Compound & Case & Theory & Remark & Result \\
\hline
atomic O adsorbed on bare anatase TiO2(101) & coverage 0.86 per nm² & rev-vdW-DF2//r²SCAN+rVV10 & not checked against measurements & E$_{ads}$ (negative for stable adsorption) -2.46 eV; adsorption energy with respect to 1/2 O$_2$(g) 0.62 eV \\
HF on bare NiSi(010), Miller indices referred to the Pnma cell with b as the short axis & coverage 0.89 per nm², intact & r²SCAN+rVV10 & not checked against measurements; the thin slab distorts; the surface is metastable, as it has a lower form; at best metastable, as a reacted form is lower in r2SCAN+rVV10 & E$_{ads}$ (negative for stable adsorption) -0.36 eV \\
SiF$_4$/hydroxylated bixbyite Y$_2$O$_3$(111), bridging OH density 3.1 nm⁻² & coverage 0.52 per nm², intact & HSE06-D3//r²SCAN+rVV10 & not checked against measurements & E$_{ads}$ (negative for stable adsorption) -2.57 eV \\
SiMe3Cl adsorbed on a free monolayer of h-BN & coverage 0.74 per nm², intact & ωB97M-V//r²SCAN+rVV10 & not checked against measurements & E$_{ads}$ (negative for stable adsorption) -0.41 eV \\
Mo(CO)6 adsorbed on amorphous InGaZnO4 with 6.9 OH per nm² & coverage 0.86 per nm², intact & rev-vdW-DF2//r²SCAN+rVV10 & not checked against measurements; one small patch, and a learned potential made the glass; the surface is metastable, as it has a lower form & E$_{ads}$ (negative for stable adsorption) -0.56 eV \\
RuO$_4$ on unpassivated TiN(100) & coverage 0.86 per nm², intact & rev-vdW-DF2 & the same calculation in r2SCAN+rVV10 missed its lab check; partly dissociated, with a bond stretched by over 18% & E$_{ads}$ (negative for stable adsorption) -7.29 eV \\
adsorbed HfCl$_4$ on a bare monoclinic ZrO$_2$ ($\bar{1}$11) surface & coverage 0.75 per nm², intact & ωB97M-V//r²SCAN+rVV10 & not checked against measurements; partly dissociated, with a bond stretched by over 18% & E$_{ads}$ (negative for stable adsorption) -3.70 eV \\
SiMe3(NHSiMe3) adsorbed on β-Si3N4(0001) with 6.0 F and 6.0 NH per nm² & coverage 0.67 per nm², intact & HSE06-D3//r²SCAN+rVV10 & not checked against measurements & E$_{ads}$ (negative for stable adsorption) -0.67 eV \\
PH3 adsorbed on Si-terminated CoSi2(111) & - & RPBE//rev-vdW-DF2 & the same calculation in rev-vdW-DF2 missed its lab check & adsorption energy (negative values indicate binding) -0.74 eV \\
SiMe3Cl adsorbed on a free monolayer of MoS2, with one top S in 16 missing & coverage 0.72 per nm², intact & ωB97M-V//r²SCAN+rVV10 & not checked against measurements & E$_{ads}$ (negative for stable adsorption) -0.55 eV \\
Hf(OtBu)4 adsorbed on bare Ru(0001) & coverage 0.63 per nm², intact & vdW-DF2 & the same calculation in r2SCAN+rVV10 missed its lab check & E$_{ads}$ (negative for stable adsorption) -1.13 eV \\
Ta(NtBu)(NEt2)3 adsorbed on amorphous Al2O3 with 7.2 F per nm² & coverage 0.45 per nm², intact & RPBE-D3//r²SCAN+rVV10 & not checked against measurements; one small patch, and a learned potential made the glass; the surface is metastable, as it has a lower form; a bond of the surface opens & E$_{ads}$ (negative for stable adsorption) -1.90 eV \\